S in the symmetric tilt Σ3(112)/[1-10] GB of fcc Cu (substituting for Cu 3.0 Å from the boundary plane, one solute atom per 0.63 nm²) was studied in DFT-r2SCAN (remark: this method missed its lab check), where its energy change on moving the solute from a substitutional site in bulk Cu to the segregation site equals -0.27 eV. An O atom (bonded to 3 Ga; 2.91 Å from the defect) at an O vacancy holding one H (charge -1; as H on metal; the missing O was bonded to 3 Ga; nearest metals Ga at 1.5 Å, Ga at 1.7 Å, Ga at 1.9 Å, Ga at 3.3 Å and Ga at 3.5 Å) in Ga-Zn-O in the amorphous phase (Ga:Zn at. ratio 5:1) was studied in HSE06 on r²SCAN geometries (remark: such values missed their lab check; a learned potential made the glass; metals trap two of the electrons, and in HSE06 such forms are almost never as stable as charge +1), where its C_Q (e²qQ/h) of ¹⁷O equals 5.19 MHz. Within PW6B95-D3(BJ)//ωB97X-D3(BJ), the gas-phase reaction SiBr₄ + CH₃OH → SiBr₃OCH₃ + HBr (remark: the same calculation in ωB97M-V missed its lab check on activation energies) is found to have a 298 K activation enthalpy for the singlet channel measured from the separated-reactant asymptote of 59.4 kJ/mol. Within ωB97M-V//ωB97X-D3(BJ), the gas-phase dissociation SnMe2(vinyl) → SnMe(vinyl) + CH3 (remark: not checked against measurements) is found to have an energy required to break the bond at T = 0 K of 1.60 eV. An O atom (of a hydroxyl; neighbours Ga at 1.88 Å (which has 4 O), Zn at 2.10 Å (5 O), Zn at 2.23 Å (5 O); H at 0.973 Å; 0.97 Å from the defect) at interstitial H (charge +1; as a hydroxyl; nearest metals Ga at 2.4 Å, Zn at 2.5 Å, Zn at 2.7 Å, Zn at 2.8 Å and Ga at 2.9 Å) in amorphous InGaZnO₄ (a-InGaZnO₄) was studied in LAK with a full core hole on r²SCAN geometries (remark: such values missed their lab check; a learned potential made the glass; includes a lasting rearrangement of the glass), where its O K-edge XANES onset shift (same atom, with defect minus without) equals 2.44 eV and its O K-edge NEXAFS centroid shift referenced to the same atom without the defect equals 0.66 eV. wurtzite-phase ZnO ((0001) film at 0% biaxial strain) was studied in DFT (LDA) (remark: not checked against measurements), where its ε⊥^S (static, E ⊥ c) equals 9.37 and its static relative permittivity εr along c at constant strain equals 10.11. dissociative ionization of gaseous CF₃COF into CF₃CO + F⁺ + 2 e⁻ by electron impact (parent molecule: trifluoroacetyl fluoride) was studied in CCSD(T)//ωB97X-D3(BJ), where its thermodynamic energy threshold E_thr at 0 K equals 22.38 eV. Within B2GP-PLYP-D3(BJ)//ωB97X-D3(BJ), the gas-phase dissociative electron attachment e⁻ + SnCl2(NMe3) → SnCl2⁻ + NMe3 (remark: not checked against measurements) is found to have a thermodynamic energy threshold E_thr at 0 K of -0.33 eV. Within LDA on r²SCAN geometries, the (110) antiphase boundary in RhAl (rhodium aluminide) (space group Pm-3m) (with a shift of 1/2[1-11], after sliding sideways from the ideal structure, under 2% tensile biaxial strain in the plane) (remark: the same calculation in r2SCAN missed its lab check) is found to have a planar fault energy of 746 mJ/m². Within LAK on r²SCAN geometries, a Ga atom (bonded to 5 O; 3.85 Å from the defect) at an O vacancy (charge 0; the missing O was bonded to 3 Ga; nearest metals Ga at 1.5 Å, Ga at 1.6 Å, Ga at 2.2 Å, Ga at 3.4 Å and Ga at 3.5 Å) in amorphous Ga2O3 (remark: such values missed their lab check; a learned potential made the glass) is found to have a C_Q(⁷¹Ga) of -11.9 MHz. Within r²SCAN-D4/SMD//B3LYP-D4, Si–O bond cleavage in Si(OH)₃-OSi(OSiH₃)₃ (a cluster model of SiO₂) by F⁻ in aqueous solution (3 further explicit waters, etchant at 1 mol/L, associative path) (remark: this method missed its lab check) is found to have a ΔGRC relative to isolated reactants (T = 25 °C) of 0.1 kJ/mol, a G_rel of the 1st TS (forming Si–F bond, 25 °C, zero at separated reactants) of 24.6 kJ/mol, a Gibbs free energy of the intermediate (adduct) relative to the separated reactants at 25 °C of 11.5 kJ/mol, a ΔG‡(TS2) with respect to the separated reactants for Si–O bond scission at 25 °C of 36.6 kJ/mol and a ΔGPC relative to isolated reactants (T = 25 °C) of 19.3 kJ/mol. A Si atom (in C3H9Si; bonded to 3 C, and to O of the surface) of the adsorbed product of the step SiMe3(NMe2) → SiMe3* + NMe2* on bare hexagonal La2O3(0001) (coverage 0.83 per nm²) was studied in HSE06 ΔSCF on r²SCAN+rVV10 geometries (remark: not checked against measurements; the product may have lower forms; a little less sure, as it converged slowly), where its chemical shift of the silicon 2p3/2 binding energy relative to Si with one N and 3 C neighbours in N,N-dimethyltrimethylsilylamine vapour equals -0.39 eV. Within DFT-r2SCAN, Cd replacing Zn at the coherent twin interface with (111) twin plane in ZnSe (zinc(II) selenide) (space group F-43m) (a rotation twin, charge 0) is found to have a net atomic charge of Cd from Bader analysis, site nearest the fault plane of 0.80 e, a d_min(Cd–X) at the site nearest the fault plane, X = any neighboring atom of 2.614 Å, a QTAIM charge of Cd at a site remote from the fault of 0.80 e, a nearest-neighbor distance of Cd far from the fault of 2.611 Å and a V_rel (far from the fault) of 11.0 Å³. Within scalar-relativistic r²SCAN, the isolated neutral Te–Ba diatomic system (lowest electronic state found, relative to the separate atoms) (remark: not checked against measurements) is found to have an interaction potential at an internuclear distance of 0.35 Å of 10307.0 eV, an interaction potential at an internuclear distance of 0.4 Å of 7185.9 eV, an interaction potential at an internuclear distance of 0.45 Å of 5147.1 eV, an interaction potential at an internuclear distance of 0.5 Å of 3774.7 eV, an interaction potential at an internuclear distance of 0.6 Å of 2079.8 eV and an interaction potential at an internuclear distance of 0.7 Å of 1252.4 eV. The reaction HfCl4 → HfCl4 (which only trades Cl with the surface, and is left with no bond to it) on dimerized Si(100)-(2×1) surface saturated with one Cl atom per dimer atom (1.18 nm² cell, gas at 10 Pa) was studied in transition-state theory on rev-vdW-DF2//r²SCAN+rVV10 (remark: this method missed its lab check on sticking probabilities), where its Arrhenius activation energy referenced to the adsorbed state at 250 °C equals 0.81 eV, its lg(k/s⁻¹) for the reaction starting from the adsorbed state, 250 °C equals 3.5 and its log10 of the one-way (forward) rate per site in s⁻¹ at 250 °C, with no reverse reaction equals -6.8. Within RPBE//rev-vdW-DF2, the reaction cyclo[CCHCHCHCH]* → cyclo[CCCHCHCH]* + H* on Si-terminated C49-TiSi2(021) (axes a < c < b) is found to have an ETS − EIS, with the adsorbed reactant as initial state of 0.07 eV. Within harmonic transition-state theory on RPBE//rev-vdW-DF2, the reaction Mo(CO)4* → Mo(CO)3* + CO* on Si-terminated tetragonal MoSi2(112) is found to have a log10 of the forward rate constant in s⁻¹ at 200 °C of 5.5, a log10 of the forward rate constant in s⁻¹ at 300 °C of 7.0, a log10 of the forward rate constant in s⁻¹ at 400 °C of 8.0 and a lg(k_rev/s⁻¹) at 300 °C, site-normalised, unit coverages of 1.6. Within scalar-relativistic r²SCAN, an isolated pair of neutral K and Ti atoms (lowest electronic state found, classical scattering by the repulsive part of the potential, by centre-of-mass energy) (remark: not checked against measurements) is found to have a σMT(E = 100 eV) of 3.45 Å², a σMT(E = 300 eV) of 1.95 Å², a σMT(E = 1000 eV) of 0.956 Å² and a σMT(E = 3000 eV) of 0.433 Å². Within ωB97X-D3(BJ), the activated complex in the gas-phase protolytic reaction TaCl₅ + (CH₃)₃CNH₂ → Ta((CH₃)₃CNH)Cl₄ + HCl (singlet path) is found to have a r(Ta–Cl) for the bond being broken of 2.82 Å, a Mayer bond order (MBO) of the Ta–Cl bond being broken of 0.39, a r(H–N) for the bond being broken of 1.68 Å, a Mayer bond order (MBO) of the H–N bond being broken of 0.14, a r(Ta–N) for the bond being formed of 2.04 Å and a Mayer bond order of the forming Ta-N bond of 0.99. Within HISS, an O vacancy with added NH near the a-HfO₂/a-InGaZn₄O₇ interface (0.2 Å into the amorphous HfO2 from interface 1) (remark: one site in one model; a metastable level in HSE06; the passivant doesn't stay bonded at the defect; the same calculation in HSE06 missed its lab check) is found to have a Fermi level above the amorphous InGaZn₄O₇ VBM at which charge states +1 and 0 have equal formation energy of 1.24 eV. Within r²SCAN+rVV10, Lu-doped polar orthorhombic Hf₀.₅Zr₀.₅O₂ (Pca2₁) with Lu on 12.5% of cation sites and charge-compensating vacancies on 3.12% of O sites (stress-free, one quasi-random Hf14Zr14Lu4O62 cell, uniform polarization reversal through the tetragonal structure) (remark: this method missed its lab check; real films switch at far lower fields) is found to have a forward intrinsic coercive field (maximum-slope estimate from the switching path) of 6.2 MV/cm and an intrinsic Ec from the steepest slope of the path (backward) of 4.9 MV/cm. H loss from adsorbed Mo(NH₂)F to give Mo(NH)F* and H* on β-Mo₂N(001) with Mo/N termination was studied in r²SCAN+rVV10//rev-vdW-DF2 (remark: this method puts whole depositions too far uphill), where its ΔEr (each adsorbed species calculated separately) equals -0.19 eV. the gas-phase reaction NbF5(PH3) → NbF5 + PH3 was studied in PBE0-D3(BJ) (remark: not checked against measurements), where its BDE_298 equals 48.4 kJ/mol and its ΔS_rxn at 298 K and 1 bar equals 141 J/(mol K). the gas-phase reaction InEt2(hmds) + H2O → InEt(hmds)(OH) + C2H6 (hmds: bis(trimethylsilyl)amido) was studied in PBE0-D3(BJ), where its imaginary frequency of the transition state (absolute value) equals 1338 cm⁻¹, its d(O-H) of the breaking bond in the transition state equals 1.213 Å, its d(In-C) of the breaking bond in the transition state equals 2.430 Å, its TS C-H bond distance (bond being made) equals 1.444 Å and its TS In-O bond distance (bond being made) equals 2.222 Å. Within DFT-r2SCAN, an O atom (bonded to 2 In and 1 Ga; 2.69 Å from the defect) at an O vacancy (charge +2; the missing O was bonded to 3 In and 1 Ga; nearest metals In at 2.4 Å, In at 2.4 Å, In at 2.7 Å, Ga at 3.0 Å and Ga at 3.5 Å) in In-Ga-O in the amorphous phase (In:Ga at. ratio 3:1) (remark: not checked against measurements; a learned potential made the glass; includes a lasting rearrangement of the glass; without the cell's charged background, about 0.2 eV higher per unit of positive charge; with the core hole its sign may differ) is found to have an initial-state oxygen 1s core-electron binding energy minus its mean value in the film without defects of -0.15 eV and an initial-state contribution to the O 1s binding energy shift, referenced to the same atom with no defect present of 0.21 eV. An O atom (bonded to 1 In and 2 Zn; 3.67 Å from the defect) at interstitial H (charge +1; as a hydroxyl; nearest metals Ga at 2.4 Å, Ga at 2.4 Å, In at 2.9 Å, In at 3.1 Å and Ga at 3.1 Å) in amorphous In-Ga-Zn oxide (In:Ga:Zn = 2:2:1) was studied in DFT-r2SCAN (remark: such values missed their lab check; a learned potential made the glass), where its C_Q (e²qQ/h) of ¹⁷O equals 5.34 MHz and its EFG tensor asymmetry equals 0.88. An O atom (neighbours Ga at 1.84 Å (which has 4 O), Zn at 1.95 Å (4 O), Ga at 1.96 Å (5 O); 2.96 Å from the defect) at an O vacancy (charge 0; the missing O was bonded to 1 In, 1 Ga and 2 Zn; nearest metals In at 1.4 Å, Zn at 1.8 Å, Zn at 2.6 Å, Ga at 3.0 Å and Ga at 3.6 Å) in In-Ga-Zn oxide (amorphous, 3:1:2 metal atomic ratio) was studied in LAK ΔSCF on r²SCAN geometries (remark: not checked against measurements; a learned potential made the glass), where its oxygen 1s core-level binding energy minus its mean value in the film without defects equals 0.26 eV. The etch step (*Ge)GeCl3 → *GeCl + GeCl2(g) (GeCl2 leaving; once the site has reacted with 2 HCl) on Ge(100)(2×1)-Cl, one Cl atop each dimer atom (1.28 nm² cell) was studied in r²SCAN+rVV10 (remark: this method missed its lab check on desorption; includes the strain of a crowded layer), where its reaction energy including product desorption equals 0.66 eV and its desorption energy of the volatile product equals 0.43 eV. F on O's site in amorphous In-Ga-Zn oxide (In:Ga:Zn = 2:1:2) (at an O site originally bonded to Zn at 1.97 Å, In at 2.04 Å, In at 2.09 Å, Fermi level at the conduction band minimum, against ½F2 and ½O2) was studied in DFT-r2SCAN (remark: a learned potential made the glass; not checked against measurements; one site in one model; in a larger cell the conduction band may take its electrons), where its formation energy at charge -1 equals 1.62 eV. Within HSE06 (relaxed in HSE06), a substitutional fluorine impurity (F_O) in amorphous In-Ga-Zn-O of composition In:Ga:Zn = 1:3:2 (at an O site originally bonded to Ga at 1.86 Å, Ga at 1.89 Å, In at 2.19 Å, Fermi level at the conduction band minimum, against ½F2 and ½O2) (remark: a learned potential made the glass; not checked against measurements; one site in one model; includes a lasting rearrangement of the glass) is found to have a formation energy at charge -1 of 0.25 eV. Within PBE0-D3(BJ), gaseous Hf(NEtMe)4 is found to have a permanent dipole moment of 0.15 D, a highest occupied molecular orbital (HOMO) energy of -5.69 eV, a calculated HOMO/LUMO gap, ΔEH-L of 5.45 eV, a ZPVE of 1152.6 kJ/mol, a standard-state entropy at 298 K of 720 J/(mol K) and a wavenumber of the strongest IR-active mode in the harmonic approximation of 2961 cm⁻¹. Within DFT-r2SCAN, a substitutional chlorine impurity (Cl_O) in amorphous In-Ga-Zn-O of composition In:Ga:Zn = 3:2:1 (charge -1, as a chloride ion, with two electrons trapped near it, with Cl bonded to Zn at 2.34 Å, In at 2.59 Å, In at 2.91 Å) (remark: a learned potential made the glass; in a larger cell the conduction band may take its electrons) is found to have a highest harmonic wavenumber of the defect with the host atoms frozen of 257 cm⁻¹ and a net charge on that Cl (Bader partitioning) of -0.66 e.